Simulation summary

amorphous In-Zn oxide (In:Zn = 2:1), O atom (bonded to 3 In and 1 Zn; 3.07 Å from the defect) at an O vacancy (charge 0; the missing O was bonded to 3 In; nearest metals In at 1.4 Å, In at 2.1 Å, In at 2.4 Å, In at 3.3 Å and In at 3.3 Å) | r2SCAN (remark: such values missed their lab check; a learned potential made the glass) | quadrupole coupling C_Q of ¹⁷O: -2.14 MHz | field-gradient asymmetry η: 0.68
the gas-phase dissociation W(CO)5(NCMe) → W(CO)5 + MeCN, NCMe: acetonitrile | r2SCAN-D4//ωB97X-D3(BJ) (remark: not checked against measurements) | bond dissociation energy at 0 K: 1.58 eV
wurtzite CoO(0001) with 5.7 bridging OH per nm² (a model of cobalt's native oxide) versus amorphous Si3N4 with 4.3 NH2 and 4.3 NH per nm², initial uptake of MoF6 with no inhibitor, precursor at 10 Pa | transition-state theory on r2SCAN+rVV10 (no better than guessing on published processes) (remark: this method missed its lab check on sticking probabilities; first steps on ideal surfaces, not a film's selectivity; one patch of a glass that a learned potential made; the slab has a lower form; this approach missed its lab check on selectivity; uptake on oxidised Co may be too high) | log10 of the uptake rate on oxidised Co over that on Si3N4 (250 °C): 0.2 | log10 of the uptake rate on oxidised Co over that on Si3N4 (400 °C): 1.0 | log10 of the uptake rate on oxidised Co over that on Si3N4 (550 °C): 1.7
Ir(111), with a quarter layer of O in fcc hollows (2×2), surface Ir atom (bonded to 9 Ir, and to O of the adsorbate; 1.2 Å below the adsorbate-free surface's top heavy atom) beside intact adsorbed acetone, coverage 0.98 per nm² | r2SCAN ΔSCF on r2SCAN+rVV10 geometries | core-level Ir 4f7/2 binding energy (from the Fermi level, calibrated to one measured line): 60.52 eV | core-level Ir 4f7/2 binding-energy shift (relative to the substrate's own line): -0.29 eV | initial-state part of the Ir 4f7/2 shift (relative to the substrate's own line): -0.34 eV | final-state (screening) part of the Ir 4f7/2 shift (relative to the substrate's own line): 0.05 eV
θ-aluminum(III) oxide in C2/m, monoclinic, V(Al)-V(O), charge 0, spin 1/2, on the Al site with 4 O at a mean 1.77 Å and the O site with 3 Al at a mean 1.83 Å, about Cs symmetry, nucleus: Al with 4 O at 1.75 to 1.81 Å, 3.13 Å from the atom with the most spin, mean of 2 alike | DD-PBE0 on HSE06 geometries | quadrupole coupling eQVzz/h of ²⁷Al: 5.85 MHz | net spin on the atom (in its Voronoi cell): -0.001 electrons
bare Si0.5Ge0.5(100), with buckled dimers (p(2×2)), reaction SiH4 → SiH3* + H*, 1.22 nm² cell | r2SCAN+rVV10 (remark: one random arrangement of the alloy) | length of the new Si-Ge bond in the product: 2.37 Å | length of the new H-Si bond in the product: 1.49 Å
gaseous FeCp(OH), name: (cyclopentadienyl)(hydroxo)iron | r2SCAN-D4//ωB97X-D3(BJ) (remark: not checked against measurements; a ground state's spin is unsure) | adiabatic ionization energy: 7.47 eV
the reaction NO* → N* + O* on Mo(110) precovered with 10.7 O per nm², 1.12 nm² cell | harmonic transition-state theory on rev-vdW-DF2 (remark: this method missed its lab check on clean surfaces' barriers; the layer rearranges into a higher form than its reference, and a lower one may exist; the layer has a lower arrangement that the search missed; the barrier may be too high, as the path starts above the reactants' lowest state; no saddle was found on the path) | log10 of the forward rate constant in s⁻¹ (200 °C): 9.1 | log10 of the forward rate constant in s⁻¹ (300 °C): 9.9 | log10 of the forward rate constant in s⁻¹ (400 °C): 10.4 | log10 of the backward rate constant in s⁻¹ (300 °C, per site at unit coverages): -17.9
Cu + Rb system (two neutral atoms in free space), lowest electronic state found, positive if the Rb end is positive | scalar-relativistic r2SCAN | dipole moment (0.25 Å apart): 7.57 D | dipole moment (0.3 Å apart): 4.75 D | dipole moment (0.35 Å apart): 4.70 D | dipole moment (0.4 Å apart): 4.06 D | dipole moment (0.45 Å apart): 2.63 D | dipole moment (0.5 Å apart): 1.94 D
interstitial P at the Σ7 (321)[-111] symmetric tilt grain boundary in bcc W, one P atom per 0.38 nm² of boundary, pulled along its normal at 0 K with the lateral lattice held, 60-site bicrystal 5.5 Å across at its narrowest with boundaries 13 Å apart, strain counted from the clean bicrystal's length | r2SCAN (remark: not fully relaxed) | radius of the largest void, to the nearest nucleus (at 15% strain): 2.8 Å | largest lateral slip between neighbouring atoms (at 15% strain): 1.6 Å
pristine NiAl (110) facet, C atom (bonded to 3 H and C; one of 4 alike) of intact adsorbed SiH3(NiPr2), coverage 1.08 per nm² | PBEsol ΔSCF on r2SCAN+rVV10 geometries (remark: not checked against measurements; partly dissociated, with a bond stretched by over 18%; the hole is probably overscreened in this small cell) | core-level C 1s binding-energy shift (relative to C bonded to 3 H and C in gaseous SiH3(NiPr2), after adding the adsorbate-free surface's work function): -0.97 eV
gas-phase dissociative electron attachment e⁻ + AlMe(OH) → AlMe + OH⁻ | r2SCAN-D4//ωB97X-D3(BJ) (remark: not checked against measurements) | thermochemical threshold energy at 0 K: 2.57 eV